Calculated properties

When RbTmTe<sub>4</sub> (P4/nbm) is calculated with r²SCAN+rVV10, the energy separation between the two highest valence bands is 0.77 eV.
We ran r2SCAN on TlWSbO6 (Ima2) and found that its energy separation between the two highest valence bands is 0.00 eV.
When Rb<sub>3</sub>LiZn<sub>2</sub>F<sub>8</sub> (P-3m1) is calculated with r2SCAN, the energy separation between the two highest valence bands is 0.00 eV.
When RbPHS<sub>3</sub> (C2/m) is calculated with r2SCAN, the energy separation between the two highest valence bands is 0.22 eV.
When LiThNSe (R-3m) is calculated with r2SCAN, the energy separation between the two highest valence bands is 0.89 eV.
We ran r²SCAN+rVV10 on C<sub>18</sub>H<sub>12</sub>N<sub>2</sub>O<sub>2</sub>Pt (P2<sub>1</sub>/c) and found that its energy separation between the two highest valence bands is 0.00 eV.
When Na<sub>4</sub>Ba<sub>3</sub>As<sub>4</sub> (Immm) is calculated with r²SCAN+rVV10, the energy separation between the two highest valence bands is 0.15 eV.
We ran r2SCAN on BaNdNpO<sub>6</sub> (P-31c) and found that its energy separation between the two highest valence bands is 0.06 eV.
When CuAlTeSe (I2<sub>1</sub>2<sub>1</sub>2<sub>1</sub>) is calculated with r2SCAN, the energy separation between the two highest valence bands is 0.00 eV.
When CsIn<sub>3</sub>Cl<sub>8</sub> (P-3m1) is calculated with r²SCAN+rVV10, the energy separation between the two highest valence bands is 1.14 eV.
When K3Ta2AsS11 (Cc) is calculated with r2SCAN, the energy separation between the two highest valence bands is 0.00 eV.
We ran r2SCAN on Dion–Jacobson layered perovskite rubidium calcium tantalate and found that its energy separation between the two highest valence bands is 0.00 eV.
We ran r²SCAN+rVV10 on C4H7NO5 (P212121) and found that its energy separation between the two highest valence bands is 0.00 eV.
When C<sub>10</sub>H<sub>14</sub>N<sub>2</sub>O<sub>3</sub> (P-1) is calculated with r²SCAN+rVV10, the energy separation between the two highest valence bands is 0.08 eV.
When LiGeSbSe3 (P3m1) is calculated with r2SCAN, the energy separation between the two highest valence bands is 0.72 eV.
We ran r2SCAN on KBS<sub>2</sub>O<sub>8</sub> (P4/ncc) and found that its energy separation between the two highest valence bands is 0.00 eV.
We ran r²SCAN+rVV10 on AgCu<sub>2</sub>TaSe<sub>4</sub> (P-42m) and found that its energy separation between the two highest valence bands is 0.00 eV.
We ran r2SCAN on Na<sub>3</sub>LiTi<sub>2</sub>O<sub>6</sub> (C2/m) and found that its energy separation between the two highest valence bands is 0.00 eV.
When MgHg3Te4 (P-43m) is calculated with r²SCAN+rVV10, the energy separation between the two highest valence bands is 0.00 eV.
We ran r2SCAN on Ga3AlP4 (I-42m) and found that its energy separation between the two highest valence bands is 0.00 eV.
When NdTbCl<sub>3</sub> (C2/m) is calculated with r²SCAN+rVV10, the energy separation between the two highest valence bands is 0.16 eV.
We ran r²SCAN+rVV10 on RbSbCl<sub>6</sub> (rubidium hexachloroantimonate(V)) (C2/c) and found that its energy separation between the two highest valence bands is 0.00 eV.
When Ti<sub>3</sub>O<sub>5</sub>(SeO<sub>3</sub>) (P1) is calculated with r2SCAN, the energy separation between the two highest valence bands is 0.23 eV.
When Cd<sub>4</sub>AsTe<sub>2</sub>I (I-42m) is calculated with r²SCAN+rVV10, the energy separation between the two highest valence bands is 0.00 eV.
When tridymite-type aluminum phosphate (P6<sub>3</sub>mc) is calculated with r2SCAN, the energy separation between the two highest valence bands is 0.00 eV.
We ran r2SCAN on Ba<sub>3</sub>GeO<sub>5</sub> (R3m) and found that its energy separation between the two highest valence bands is 0.03 eV.
When NaBaGaSe<sub>3</sub> (Pnma) is calculated with r²SCAN+rVV10, the energy separation between the two highest valence bands is 0.00 eV.
We ran r²SCAN+rVV10 on C10H8O4 (P-1) and found that its energy separation between the two highest valence bands is 0.43 eV.
We ran r²SCAN+rVV10 on Ga2Te2S (Cc) and found that its energy separation between the two highest valence bands is 0.52 eV.
When NaZn<sub>3</sub>(H<sub>2</sub>AsO<sub>4</sub>)(AsO<sub>4</sub>)<sub>2</sub> (C2/c) is calculated with r2SCAN, the energy separation between the two highest valence bands is 0.00 eV.
When ScAl<sub>2</sub>CON (R-3m) is calculated with r2SCAN, the energy separation between the two highest valence bands is 0.00 eV.
When Pb<sub>2</sub>Zn<sub>3</sub>(PO<sub>4</sub>)<sub>2</sub>(TeO<sub>3</sub>)<sub>2</sub> (P2<sub>1</sub>/c) is calculated with r2SCAN, the energy separation between the two highest valence bands is 0.00 eV.